compound  symmetry  theory  remark  result
PbZr3C  Cmcm, No. 63  MACE-MPA-0 (machine-learned potential)  -  shear modulus (Hill average) 57.65 GPa; Young's modulus (Hill average) 150.3 GPa; Poisson's ratio (Hill average) 0.304; longitudinal speed of sound in a polycrystal 4.909 km/s; transverse speed of sound in a polycrystal 2.606 km/s; elastic Debye temperature 323.4 K
Al4AgCuNi6  I4/mmm, No. 139  PET-OMat-S (machine-learned potential)  -  shear modulus (Hill average) 41.98 GPa; Young's modulus (Hill average) 115.3 GPa; elastic constant C11 256.3 GPa; elastic constant C12 54.34 GPa; elastic constant C13 148.2 GPa; elastic constant C33 157.0 GPa
AgYTe2  C2/m, No. 12  PET-OMAD-S (machine-learned potential)  -  shear modulus (Hill average) 16.66 GPa; Young's modulus (Hill average) 42.83 GPa; Poisson's ratio (Hill average) 0.285; longitudinal speed of sound in a polycrystal 2.943 km/s; transverse speed of sound in a polycrystal 1.613 km/s; elastic Debye temperature 173.7 K
Cu5Pt6Co  Immm, No. 71  PET-OMat-S (machine-learned potential)  -  shear modulus (Hill average) 63.80 GPa; Young's modulus (Hill average) 171.8 GPa; Poisson's ratio (Hill average) 0.346; longitudinal speed of sound in a polycrystal 4.175 km/s; transverse speed of sound in a polycrystal 2.026 km/s; elastic Debye temperature 282.8 K
Ga4NPAs2  P-4m2, No. 115  r2SCAN  -  shear modulus (Hill average) 56.67 GPa; Young's modulus (Hill average) 141.3 GPa; elastic constant C11 181.0 GPa; elastic constant C12 36.15 GPa; elastic constant C13 65.73 GPa
HgHfS2  R-3m, No. 166  PET-OMAD-S (machine-learned potential)  -  shear modulus (Hill average) 15.79 GPa; Young's modulus (Hill average) 39.05 GPa; elastic constant C11 92.98 GPa; elastic constant C12 16.86 GPa; elastic constant C13 2.57 GPa; elastic constant C33 29.93 GPa
AgCu4NiBi2  Pm  PET-OMat-S (machine-learned potential)  -  shear modulus (Hill average) 25.21 GPa; Young's modulus (Hill average) 69.21 GPa; Poisson's ratio (Hill average) 0.373; longitudinal speed of sound in a polycrystal 3.466 km/s; transverse speed of sound in a polycrystal 1.562 km/s; elastic Debye temperature 204.6 K
Cu2Co7Y3  R-3m, No. 166  MACE-MPA-0 (machine-learned potential)  -  shear modulus (Hill average) 36.54 GPa; Young's modulus (Hill average) 99.31 GPa; elastic constant C11 171.9 GPa; elastic constant C12 108.5 GPa; elastic constant C13 77.07 GPa; elastic constant C33 187.3 GPa
GaSc4C2Sb  P-6m2, No. 187  PET-OMat-S (machine-learned potential)  -  shear modulus (Hill average) 60.70 GPa; Young's modulus (Hill average) 148.2 GPa; elastic constant C11 183.3 GPa; elastic constant C12 63.27 GPa; elastic constant C13 28.11 GPa; elastic constant C33 193.1 GPa
LuGaO3  Imma  SevenNet-0+D3(BJ) (machine-learned potential)  -  shear modulus (Hill average) 62.81 GPa; Young's modulus (Hill average) 168.8 GPa; Poisson's ratio (Hill average) 0.344; longitudinal speed of sound in a polycrystal 5.435 km/s; transverse speed of sound in a polycrystal 2.654 km/s; elastic Debye temperature 400.3 K
LuOH  F-43m, No. 216  MACE-MPA-0 (machine-learned potential)  -  shear modulus (Hill average) 82.81 GPa; Young's modulus (Hill average) 206.6 GPa; elastic constant C11 274.7 GPa; elastic constant C12 67.14 GPa; elastic constant C44 71.17 GPa; Poisson's ratio (Hill average) 0.247
Co5B2  C2/c, No. 15  SevenNet-l3i5 (machine-learned potential)  -  shear modulus (Hill average) 80.60 GPa; Young's modulus (Hill average) 217.7 GPa; Poisson's ratio (Hill average) 0.350; longitudinal speed of sound in a polycrystal 6.560 km/s; transverse speed of sound in a polycrystal 3.147 km/s; elastic Debye temperature 502.4 K
Ag2TiCl6  R-3  PET-MAD-S 1.6+D3(BJ) (machine-learned potential)  -  shear modulus (Hill average) 9.12 GPa; Young's modulus (Hill average) 24.19 GPa; elastic constant C11 35.68 GPa; elastic constant C12 20.04 GPa; elastic constant C13 14.40 GPa; elastic constant C33 40.48 GPa
Pd3IrGe2Si2  P4mm, No. 99  PET-OMat-S (machine-learned potential)  -  shear modulus (Hill average) 38.44 GPa; Young's modulus (Hill average) 106.1 GPa; elastic constant C11 159.2 GPa; elastic constant C12 149.8 GPa; elastic constant C13 120.5 GPa; elastic constant C33 227.7 GPa
WLiAgO4  I-4, No. 82  PBEsol  -  shear modulus (Hill average) 9.82 GPa; Young's modulus (Hill average) 27.17 GPa; elastic constant C11 45.72 GPa; elastic constant C12 28.46 GPa; elastic constant C13 40.34 GPa
WPbO3  Cmmm, No. 65  SevenNet-0 (machine-learned potential)  -  shear modulus (Hill average) 22.62 GPa; Young's modulus (Hill average) 64.70 GPa; highest zone-centre vibration of the computed cell 513.1 cm⁻¹; Poisson's ratio (Hill average) 0.430; longitudinal speed of sound in a polycrystal 4.218 km/s; transverse speed of sound in a polycrystal 1.478 km/s
Ca3Ag3As2Sb  P-62m  MACE-MPA-0 (machine-learned potential)  -  shear modulus (Hill average) 33.42 GPa; Young's modulus (Hill average) 83.98 GPa; elastic constant C11 100.3 GPa; elastic constant C12 31.42 GPa; elastic constant C13 38.15 GPa; elastic constant C33 101.2 GPa
Cr2PbO5  P21/m, No. 11  r2SCAN  not the ground state  shear modulus (Hill average) 41.22 GPa; Young's modulus (Hill average) 103.8 GPa; largest spin moment on one atom 1.608 μB; Poisson's ratio (Hill average) 0.260; longitudinal speed of sound in a polycrystal 4.530 km/s
Ti3NbCu2  P4/mmm  PET-MAD-S 1.6 (machine-learned potential)  -  shear modulus (Hill average) 34.31 GPa; Young's modulus (Hill average) 94.22 GPa; elastic constant C11 152.7 GPa; elastic constant C12 128.1 GPa; elastic constant C13 111.0 GPa; elastic constant C33 127.4 GPa
AlTi4SiC2  P-6m2, No. 187  PET-OMat-S (machine-learned potential)  -  shear modulus (Hill average) 113.1 GPa; Young's modulus (Hill average) 270.4 GPa; elastic constant C11 289.8 GPa; elastic constant C12 79.73 GPa; elastic constant C13 67.25 GPa; elastic constant C33 323.1 GPa
Sr4SO3  P-43m, No. 215  MACE-MPA-0 (machine-learned potential)  -  shear modulus (Hill average) 5.14 GPa; Young's modulus (Hill average) 14.87 GPa; elastic constant C11 51.91 GPa; elastic constant C12 43.61 GPa; elastic constant C44 5.93 GPa; Poisson's ratio (Hill average) 0.447
Al3GaAsSb3  P3m1, No. 156  PET-OMAD-S (machine-learned potential)  -  shear modulus (Hill average) 28.20 GPa; Young's modulus (Hill average) 71.85 GPa; elastic constant C11 90.68 GPa; elastic constant C12 36.46 GPa; elastic constant C13 27.94 GPa; elastic constant C33 110.8 GPa
TiNb4C4  I4/m, No. 87  MACE-MPA-0 (machine-learned potential)  -  shear modulus (Hill average) 139.8 GPa; Young's modulus (Hill average) 353.1 GPa; elastic constant C11 422.6 GPa; elastic constant C12 141.6 GPa; elastic constant C13 139.3 GPa; elastic constant C33 560.6 GPa
Cd2Ca3AsP3  Cm, No. 8  PET-OMAD-S (machine-learned potential)  -  shear modulus (Hill average) 31.53 GPa; Young's modulus (Hill average) 79.23 GPa; Poisson's ratio (Hill average) 0.256; longitudinal speed of sound in a polycrystal 4.723 km/s; transverse speed of sound in a polycrystal 2.704 km/s; elastic Debye temperature 319.5 K